* gas-phase ion-pair formation e⁻ + GaCl2(NMe3) → GaCl(NMe3)⁺ + Cl⁻ + e⁻: PBE0-D3(BJ)//ωB97X-D3(BJ) (remark: not checked against measurements) thermochemical reaction threshold ΔE(0 K) 6.77 eV
* gas-phase dissociative electron attachment e⁻ + InMe(OH) → In(OH) + CH3⁻: ωB97M-V//ωB97X-D3(BJ) (remark: not checked against measurements) thermochemical reaction threshold ΔE(0 K) 0.61 eV
* the gas-phase dissociative electron attachment e⁻ + TaCl4(OSiH3) → TaCl4 + SiH3O⁻: B2GP-PLYP-D3(BJ)//ωB97X-D3(BJ) (remark: not checked against measurements) thermochemical reaction threshold ΔE(0 K) 1.74 eV
* gas-phase dissociative electron attachment e⁻ + MoCl3(NEtMe) → MoCl3⁻ + NEtMe: r2SCAN-D4//ωB97X-D3(BJ) (remark: not checked against measurements) thermochemical reaction threshold ΔE(0 K) 0.57 eV
* gas-phase dissociative electron attachment e⁻ + Zr(OMe)4(OH2) → Zr(OMe)3(OH2)⁻ + OCH3: r2SCAN-D4//ωB97X-D3(BJ) (remark: not checked against measurements) thermochemical reaction threshold ΔE(0 K) 4.42 eV
* the gas-phase ion-pair formation e⁻ + Rh(MeCp) → Rh⁺ + MeCp⁻ + e⁻: CCSD(T)//ωB97X-D3(BJ) (remark: not checked against measurements; an atom's spin-orbit lowering may be too small) thermochemical reaction threshold ΔE(0 K) 9.03 eV
* gas-phase ion-pair formation e⁻ + MoCpCl(CO) → MoCpCl⁻ + CO⁺ + e⁻: r2SCAN-D4//ωB97X-D3(BJ) (remark: not checked against measurements) thermochemical reaction threshold ΔE(0 K) 14.84 eV
* gas-phase ion-pair formation e⁻ + SnH3Me → SnH3⁺ + CH3⁻ + e⁻: CCSD(T)//ωB97X-D3(BJ) (remark: not checked against measurements) thermochemical reaction threshold ΔE(0 K) 10.49 eV
* dissociative electron ionisation of isolated CuCl(N2) (products: CuCl, N2⁺, 2 e⁻): PBE0-D3(BJ)//ωB97X-D3(BJ) (remark: not checked against measurements) thermochemical reaction threshold ΔE(0 K) 16.84 eV
* gas-phase dissociative electron attachment e⁻ + NMe2 → MeN=CH2 + H⁻, parent molecule: dimethylaminyl radical: r2SCAN-D4//ωB97X-D3(BJ) (remark: not checked against measurements) thermochemical reaction threshold ΔE(0 K) 0.97 eV
* the gas-phase dissociative ionization e⁻ + AlMe(SMe) → Al(SMe)⁺ + CH3 + 2 e⁻: ωB97M-V//ωB97X-D3(BJ) (remark: not checked against measurements) thermochemical reaction threshold ΔE(0 K) 9.84 eV
* gas-phase dissociative ionization e⁻ + YCp → Y + Cp⁺ + 2 e⁻: B2GP-PLYP-D3(BJ)//ωB97X-D3(BJ) (remark: not checked against measurements; a ground state's spin is unsure; an atom's spin-orbit lowering may be too small) thermochemical reaction threshold ΔE(0 K) 12.41 eV
* the gas-phase dissociative electron attachment e⁻ + IrOF4 → IrF4 + O⁻: B2GP-PLYP-D3(BJ)//ωB97X-D3(BJ) (remark: not checked against measurements) thermochemical reaction threshold ΔE(0 K) 1.61 eV
* the gas-phase dissociative ionization e⁻ + GeMe3(NEt2) → GeMe3⁺ + NEt2 + 2 e⁻: ωB97M-V//ωB97X-D3(BJ) (remark: not checked against measurements) thermochemical reaction threshold ΔE(0 K) 9.41 eV
* gas-phase dissociative ionization e⁻ + InH2(NHMe) → InH2 + NHMe⁺ (rearranged) + 2 e⁻: ωB97M-V//ωB97X-D3(BJ) (remark: not checked against measurements) thermochemical reaction threshold ΔE(0 K) 8.90 eV
* gas-phase dissociative ionization e⁻ + B(OMe)2 → B(OMe)⁺ + OCH3 + 2 e⁻: B2GP-PLYP-D3(BJ)//ωB97X-D3(BJ) (remark: not checked against measurements) thermochemical reaction threshold ΔE(0 K) 12.51 eV
* electron-impact fragmentation of RuCl2(NH2) gas into the cation RuCl(NH2)⁺ and the atomic anion Cl⁻: r2SCAN-D4//ωB97X-D3(BJ) (remark: not checked against measurements) thermochemical reaction threshold ΔE(0 K) 7.99 eV
* process e⁻ + GaH2(OH2) → GaH2⁻ + H2O (DEA, gas phase): CCSD(T)//ωB97X-D3(BJ) (remark: not checked against measurements) thermochemical reaction threshold ΔE(0 K) -0.82 eV
* gas-phase dissociative electron attachment e⁻ + MoO2MeCl → MoO2Cl + CH3⁻: ωB97M-V//ωB97X-D3(BJ) (remark: not checked against measurements) thermochemical reaction threshold ΔE(0 K) 2.87 eV
* OsBr2⁺ formation from gas-phase OsBr3 (e⁻ + OsBr3 → OsBr2⁺ + Br + 2e⁻): B2GP-PLYP-D3(BJ)//ωB97X-D3(BJ) (remark: not checked against measurements) thermochemical reaction threshold ΔE(0 K) 11.69 eV
* gas-phase dissociative electron attachment e⁻ + SiCl(NMe2) → Si(NMe2)⁻ + Cl: CCSD(T)//ωB97X-D3(BJ) (remark: not checked against measurements; a ground state's spin is unsure) thermochemical reaction threshold ΔE(0 K) 4.33 eV
* polar dissociation of an isolated Mo(CO)5(OH2) molecule to Mo(CO)5⁻ and H2O⁺ by electron impact: PBE0-D3(BJ)//ωB97X-D3(BJ) (remark: not checked against measurements) thermochemical reaction threshold ΔE(0 K) 11.15 eV
* gas-phase dissociative ionization e⁻ + MoCpF → MoF⁺ + Cp + 2 e⁻: r2SCAN-D4//ωB97X-D3(BJ) (remark: not checked against measurements) thermochemical reaction threshold ΔE(0 K) 12.01 eV
* the gas-phase dissociative ionization e⁻ + Si3H8 → Si2H5⁺ + SiH3 + 2 e⁻: B2GP-PLYP-D3(BJ)//ωB97X-D3(BJ) (remark: not checked against measurements) thermochemical reaction threshold ΔE(0 K) 10.71 eV